Computed values

IrPd2Ga8 (C2/m) by DFT (r2SCAN) => ρλ product along the least favorable axis 20.9 ×10⁻¹⁶ Ω m²
Y6N3SeS2 (C2/m) by DFT (r2SCAN) (remark: metallic, and in good metals electrons carry most of the heat) => Pugh ratio (K/G) 1.50, longitudinal acoustic velocity 6.48 km/s, S-wave velocity VS 3.85 km/s, average elastic wave velocity vm 4.26 km/s, Debye temperature (ΘD) 483 K, theoretical minimum κL 1.1 W/(m·K)
orthorhombic ordered W0.5Mo0.5S2 (No. 35) by r2SCAN+rVV10 => me* along a 0.67 m_e, electron effective mass me* along the c direction 0.73 m_e, effective electron mass in the b direction 0.78 m_e
La2MgMoO6 (P21/c) by r2SCAN+U => maximum spin moment within an atomic sphere 1.08 Bohr magnetons, altermagnetic stabilisation energy, min E_other − min EAM -2.7 meV per magnetic atom
tetragonal S4Ti5 (No. 87) by DFT (r2SCAN) => Ti 3d partial density of states at the Fermi level per eV per Ti atom 1.29, S 3p partial density of states at the Fermi level per eV per S atom 0.12
orthorhombic Al6MgNi5 (No. 65) by DFT (r2SCAN) => Re εr at 633 nm wavelength 3.2, imaginary permittivity ε″ at 633 nm 18
cubic O12PbPu3Tl4 (No. 229) by r2SCAN shifted to the HSE06 gap => direct absorption coefficient at 589 nm 0.00 per μm, ideal PCE at 0.5 μm absorber thickness (direct transitions only) 17.0 %
Cd2Cl3F (C2/m) by hybrid DFT (HSE06) => calculated minimum direct band gap 4.90 eV, calculated band gap with SOC 4.90 eV